Compound  Symmetry  System  Theory  Remark  Result
clean AlN(101̄0) slab  -  band of the antisymmetric C-H stretch of CH3 bonded to N (mixed with the C-H stretch of CH3 bonded to N; the 3rd highest in wavenumber of 3 such; 2 modes per cell) at the reacting site after the step Hf(NMe2)4 → Hf(NMe2)3* + NMe2*, 0.9 nm² cell  rev-vdW-DF2  the product may have lower forms  harmonic wavenumber (intensity-weighted mean) 2865 cm-1
2H-MoS2  P63/mmc  C on S's site next to Re on Mo's site, 2H polytype, at the measured lattice, charge 0, Cs symmetry, local vibrational mode: the highest of 3  PBEsol  -  harmonic wavenumber 602 cm-1
α-cristobalite SiO₂(101) surface with 4.9 single silanol groups per nm²  -  band of the torsion of OH bonded to Hf (the higher in wavenumber of 2 such; one mode per cell) at the reacting site before the step O-Hf(C5H5)(OH)2* + H2O → O-Hf(OH)3* + CpH (earlier: HfCp(NMe2)3 binds at O-H and loses NMe2 as HNMe2, then H2O replaces the grafted group's NMe2 with OH, releasing HNMe2 (twice)), 1.6 nm² cell  PBEsol  such values missed their lab check in r2SCAN+rVV10; less sure, as it couples to atoms that were held  harmonic wavenumber 595 cm-1
bare Rh(111) surface  -  band of the antisymmetric Rh-O stretch of O bonded to C and three Rh (mixed with the skeletal bend at Rh bonded to O and 9 Rh; 2 modes per cell) at the reacting site before the step OMe* → O* + CH3* (earlier: OMe is adsorbed alone), 1.0 nm² cell  PBEsol  such values missed their lab check in r2SCAN+rVV10  harmonic wavenumber (intensity-weighted mean) 327 cm-1
bare Ru(0001) surface  -  band of the symmetric Ru-Si stretch of Si bonded to three Ru (one mode per cell) at the reacting site after the step SiH2Cl* → SiH2* + Cl* (earlier: SiH2Cl2 dissociates at its bond to Cl), 1.0 nm² cell  r2SCAN+rVV10  such values missed their lab check in r2SCAN+rVV10; two H had left the Si atom beforehand, which the equation doesn't show; the product may have lower forms  harmonic wavenumber 381 cm-1; harmonic wavenumber with D in place of H 381 cm-1
bare silicon (001) surface with a 2×1 reconstruction  -  band of the symmetric Si-Cl stretch of Cl bonded to Si (mixed with the Si-Si stretch of Si bonded to three Cl and Si; the higher in wavenumber of 2 such; one mode per cell) at the reacting site after the step SiHCl3(g) → SiCl3* + H* (at the two atoms of one dimer (bare Si and bare Si)), 2.4 nm² cell  rev-vdW-DF2  the product may have lower forms  harmonic wavenumber 522 cm-1
Si₀.₅Ge₀.₅(100) with OH on the Si atom and H on the Ge atom of every dimer, alternating sides along the row  -  band of the Si-O stretch of OH bonded to Si (mixed with the bend of OH bonded to Si; motion of the slab's own bonds; the higher in wavenumber of 2 such; one mode per cell) at the reacting site before the step O-H* + Hf(NMe2)4 → O-Hf(NMe2)3* + HNMe2, 1.2 nm² cell  rev-vdW-DF2  one random arrangement of the alloy  harmonic wavenumber 853 cm-1
hydroxylated α-Al2O3(0001), with 15.3 bridging OH per nm²  -  band of the bend of CH bonded to two C (mixed with the skeletal bend at C bonded to two C and Si; the 8th highest in wavenumber of 9 such; one mode per cell) at the reacting site after the step O-H* + SiPh(OMe)3 → O-SiPh(OMe)2* + MeOH, 1.4 nm² cell  rev-vdW-DF2  such values missed their lab check in r2SCAN+rVV10; the product may have lower forms  harmonic wavenumber 734 cm-1
A-La₂O₃  -  defect pair of a substitutional Al impurity at the La site and a substitutional Si impurity at the La site, charge -1, C1 symmetry, local vibrational mode: the 3rd highest of 7, mainly a stretch of O-Si  HSE06 at r2SCAN's lattice  its lab check passed, but had no case like this; the structure may be metastable in r2SCAN  harmonic wavenumber 699 cm-1
amorphous InGaZnO4 with 6.9 OH per nm²  -  band of the Ga-O stretch of OH bonded to Ga (the higher in wavenumber of 2 such; one mode per cell) at the reacting site before the step O-H* + TiCl4 → O-TiCl3* + HCl, 1.2 nm² cell  rev-vdW-DF2  such values missed their lab check in r2SCAN+rVV10; one small patch, and a learned potential made the glass  harmonic wavenumber 641 cm-1
bare InAs(110)  -  band of the symmetric C-H stretch of CH3 bonded to Si (3 modes per cell) at the reacting site after the step SiMe3(NMe2) → SiMe3* + NMe2*, 1.6 nm² cell  rev-vdW-DF2  the product may have lower forms  harmonic wavenumber (intensity-weighted mean) 2908 cm-1
monoclinic Ga₂O₃  -  defect pair of a substitutional Be impurity at the Ga site and a substitutional Fe impurity at the Ga site, charge +1, at a 4-fold site of Ga and a 6-fold site of Ga, C1 symmetry, local vibrational mode: the highest of 2  r²SCAN  its lab check passed, but had no case like this  harmonic wavenumber 913 cm-1
W(110) with 0.5 ML O in threefold hollows, (2×1)  -  band of the symmetric N-C stretch of CH3 bonded to N (one mode per cell) at the reacting site after the step SiMe3(NMe2) → SiMe3* + NMe2*, 1.1 nm² cell  rev-vdW-DF2  such values missed their lab check in r2SCAN+rVV10; the product may have lower forms  harmonic wavenumber 895 cm-1
β-Si3N4(0001) with 6.0 NH2 and 6.0 NH per nm²  -  band of the N-H stretch of hydrogen-bonded NH2 bonded to Si (the lower in wavenumber of 2 such; one mode per cell) at the reacting site after the step N-HfCl(NH2)2* + NH3 → N-Hf(NH2)3* + HCl (earlier: HfCl4 binds at N-H and loses Cl as HCl, then NH3 replaces the grafted group's Cl with NH2, releasing HCl (twice)), 1.5 nm² cell  rev-vdW-DF2  such values missed their lab check in r2SCAN+rVV10; the product may have lower forms  harmonic wavenumber 3113 cm-1
bare Al(111) surface  -  band of the symmetric Al-Si stretch of Si bonded to three Al and two C (mixed with the motion of the slab's own bonds; one mode per cell) at the reacting site after the step SiMe3* → SiMe2* + Me* (earlier: SiMe3(NMe2) dissociates at its bond to NMe2), 1.1 nm² cell  rev-vdW-DF2  such values missed their lab check in r2SCAN+rVV10; the product may have lower forms  harmonic wavenumber 288 cm-1
zinc blende AlAs  F4̄3m, No. 216  defect pair of a substitutional Be impurity at the Al site and a H interstitial defect, charge 0, C3v symmetry, local vibrational mode: the 3rd highest of 5, a bend or wag of H across its bonds to As and Be, 2-fold degenerate  PBEsol at r2SCAN's lattice  may lie within the host's longitudinal optical band  harmonic wavenumber (64-site cell, one k-point) 420 cm-1
hafnon (HfO₄Si)  -  defect pair of a substitutional B impurity at the Si site and a substitutional Ti impurity at the Hf site, charge -1, C2v symmetry, local vibrational mode: the 2nd highest of 4, in a phonon gap  PBEsol at r2SCAN's lattice  its lab check passed, but had no case like this  harmonic wavenumber 820 cm-1
clean InP(110) slab  -  band of the umbrella of CH3 bonded to N (mixed with the antisymmetric deformation of CH3 bonded to Si; 2 modes per cell) at the reacting site after the step SiMe3(NMe2) → SiMe3* + NMe2*, 1.5 nm² cell  r2SCAN+rVV10  the product may have lower forms  harmonic wavenumber (intensity-weighted mean) 1429 cm-1; harmonic wavenumber with D in place of H 1087 cm-1
hydroxylated monoclinic HfO₂(1̄11) with terminal and bridging OH densities of 2.3 and 2.3 nm⁻² respectively  -  band of the Hf-O stretch of O bonded to Hf and Si (mixed with the antisymmetric Hf-O stretch of O bonded to three Hf and Si; Si-O stretch of O bonded to three Hf and Si; one mode per cell) at the reacting site after the step O-H* + Si(nPr)Cl3 → O-Si(nPr)Cl2* + HCl, 1.3 nm² cell  PBEsol  such values missed their lab check in r2SCAN+rVV10; the product may have lower forms  harmonic wavenumber 595 cm-1
monoclinic ZrO2  P21/c  C on O's site next to Hf on Zr's site, charge +4, at a 3-fold site of O, C1 symmetry, local vibrational mode: the 3rd highest of 3  HSE06 at r2SCAN's lattice  its lab check passed, but had no case like this; the structure may be metastable in r2SCAN; may lie within the host's longitudinal optical band  harmonic wavenumber 863 cm-1
sphalerite SeZn  -  defect pair of a substitutional Al impurity at the Zn site and a substitutional N impurity at the Se site, charge 0, C3v symmetry, local vibrational mode: the 3rd highest of 4  HSE06 at r2SCAN's lattice  -  harmonic wavenumber (64-site cell, one k-point) 340 cm-1
4H-CSi  P6₃mc, No. 186  defect pair of a Si-on-C antisite and a Si-on-C antisite, 4H polytype, charge 0, Cs symmetry, local vibrational mode: the 4th highest of 5, in a phonon gap  r²SCAN  its lab check passed, but had no case like this  harmonic wavenumber 657 cm-1; harmonic wavenumber (³⁰Si in place of ²⁸Si at the defect's Si) 654 cm-1
bare Ir(111) surface  -  band of the C-H stretch of CH bonded to two C and Ir (the higher in wavenumber of 2 such; 4 modes per cell) at the reacting site before the step C5H5* + H* → CpH (earlier: CpH dissociates at a bond to H), 1.0 nm² cell  r2SCAN+rVV10  such values missed their lab check in r2SCAN+rVV10  harmonic wavenumber (intensity-weighted mean) 3185 cm-1; anharmonic wavenumber (Morse estimate) 3055 cm-1; harmonic wavenumber with D in place of H 2356 cm-1
bixbyite In2O3  Ia-3  N on O's site next to Zn on In's site, charge +4, C1 symmetry, local vibrational mode: the 4th highest of 4 found about its light atoms, in a phonon gap  r²SCAN  its lab check passed, but had no case like this; the defect has a further local mode, which wasn't calculated  harmonic wavenumber 278 cm-1; harmonic wavenumber (¹⁵N in place of ¹⁴N at the defect's N) 277 cm-1